Calculated properties

r2SCAN+rVV10 gives diindium pentatelluride(I) a DOS effective mass of electrons mde of 0.72 m0, an effective electron mass mn* in the direction of lowest mass of 0.19 m0, a heaviest principal electron mass of 1.00 m0, an interband spacing to the next-higher band at the electron band edge of 0.25 eV, a hole density-of-states effective mass of 1.70 m0 and a lowest hole effective mass in any crystal direction of 0.24 m0.

DFT (r2SCAN) predicts that aluminum orthoarsenate (I4₁md) has a DOS effective mass of electrons mde of 0.35 m0, an effective electron mass mn* in the direction of lowest mass of 0.33 m0, a heaviest principal electron mass of 0.37 m0, an interband spacing to the next-higher band at the electron band edge of 2.91 eV, a hole density-of-states effective mass of 1.42 m0 and a lowest hole effective mass in any crystal direction of 1.26 m0.

DFT (r2SCAN) predicts that SrCdGe₂O₆ (R3) has a DOS effective mass of electrons mde of 0.28 m0, an effective electron mass mn* in the direction of lowest mass of 0.28 m0, a heaviest principal electron mass of 0.29 m0, an interband spacing to the next-higher band at the electron band edge of 4.04 eV, a hole density-of-states effective mass of 10.32 m0 and a lowest hole effective mass in any crystal direction of 1.73 m0.

r2SCAN+D4 predicts that Li₆BAs₃ (R3̄c) has a DOS effective mass of electrons mde of 0.67 m0, a minimum energy separation to the next conduction band for states near the CBM of 0.00 eV, an effective electron mass mn* in the direction of lowest mass of 0.38 m0, a heaviest principal electron mass of 0.47 m0, an interband spacing to the next-higher band at the electron band edge of 0.18 eV and a hole density-of-states effective mass of 3.77 m0.

DFT (r2SCAN) predicts that MoTeSe (P6₃mc) has a DOS effective mass of electrons mde of 1.90 m0, an effective electron mass mn* in the direction of lowest mass of 0.55 m0, a heaviest principal electron mass of 0.59 m0, an interband spacing to the next-higher band at the electron band edge of 0.68 eV, a hole density-of-states effective mass of 1.17 m0 and a lowest hole effective mass in any crystal direction of 0.94 m0.

r2SCAN+rVV10 predicts that α-mercury(I) molybdate (C2/c) has a DOS effective mass of electrons mde of 2.57 m0, an effective electron mass mn* in the direction of lowest mass of 0.26 m0, a heaviest principal electron mass of 3.47 m0, an interband spacing to the next-higher band at the electron band edge of 0.29 eV, a hole density-of-states effective mass of 1.07 m0 and a lowest hole effective mass in any crystal direction of 0.40 m0.

r2SCAN+rVV10 predicts that MnGeTe₂ (Pm) has a DOS effective mass of electrons mde of 0.21 m0, an effective electron mass mn* in the direction of lowest mass of 0.16 m0, a heaviest principal electron mass of 0.25 m0, an interband spacing to the next-higher band at the electron band edge of 0.50 eV, a hole density-of-states effective mass of 0.12 m0 and a lowest hole effective mass in any crystal direction of 0.08 m0.

DFT (r2SCAN) gives Lu₂O₂IBr (Pmm2) a DOS effective mass of electrons mde of 0.50 m0, an effective electron mass mn* in the direction of lowest mass of 0.39 m0, a heaviest principal electron mass of 0.61 m0, an interband spacing to the next-higher band at the electron band edge of 0.50 eV, a hole density-of-states effective mass of 3.12 m0 and a lowest hole effective mass in any crystal direction of 0.53 m0.

r2SCAN+rVV10 predicts that CsHg2I5 (I4/mcm) has a DOS effective mass of electrons mde of 0.43 m0, an effective electron mass mn* in the direction of lowest mass of 0.19 m0, a heaviest principal electron mass of 0.70 m0, an interband spacing to the next-higher band at the electron band edge of 0.92 eV, a hole density-of-states effective mass of 5.48 m0 and a lowest hole effective mass in any crystal direction of 1.66 m0.

r2SCAN+U+rVV10 predicts that Tl₂MnVCl₆ (Fm3̄m) has a DOS effective mass of electrons mde of 1.01 m0, a minimum energy separation to the next conduction band for states near the CBM of 0.18 eV, an effective electron mass mn* in the direction of lowest mass of 0.79 m0, a heaviest principal electron mass of 0.79 m0, an interband spacing to the next-higher band at the electron band edge of 0.18 eV and a hole density-of-states effective mass of 10.04 m0.

r2SCAN+D4 predicts that CdI2-type zirconium(IV) selenide has a DOS effective mass of electrons mde of 1.75 m0, a minimum energy separation to the next conduction band for states near the CBM of 2.05 eV, an effective electron mass mn* in the direction of lowest mass of 0.44 m0, a heaviest principal electron mass of 1.55 m0, an interband spacing to the next-higher band at the electron band edge of 2.21 eV and a hole density-of-states effective mass of 2.59 m0.

DFT (r2SCAN) predicts that InNbO₃ (R3m) has a DOS effective mass of electrons mde of 4.61 m0, an effective electron mass mn* in the direction of lowest mass of 1.62 m0, a heaviest principal electron mass of 1.80 m0, an interband spacing to the next-higher band at the electron band edge of 0.35 eV, a hole density-of-states effective mass of 1.81 m0 and a lowest hole effective mass in any crystal direction of 0.52 m0.